Calculated properties

Q: What does GW (G0W0@PBEsol) give for cubic BaSnO3 (space group Pm-3m, #221)?
A: The calculated min. direct gap is 1.834 eV.
Measurements on BaSnO3 (Pm-3m) find a smallest direct gap of 3.5 eV (cubic perovskite, approximate).

Q: What does PBE+D3 give for orthorhombic Ca3PbF8 (space group Cmmm, #65)?
A: The calculated min. direct gap is 5.052 eV.